First-principles data

Q: What does DFT (r2SCAN) give for H-substituted InGaZnO₄ (R3m, 2.78% of the O sublattice, 1.4×10²¹ cm⁻³) (crystal with Ga and Zn in separate layers, periodic array of neutral dopants, site beside 1 Ga and 3 Zn, at the undoped r2SCAN lattice, site symmetry m, no spin-orbit coupling) (remark: not checked against measurements)?
A: The EF − EC (rigid-band approximation, undoped host at the same electron concentration) is 1.338 eV and the Fermi-level density of states N(EF) for the same number of electrons in rigid host bands is 2.1e+21 per eV per cm³.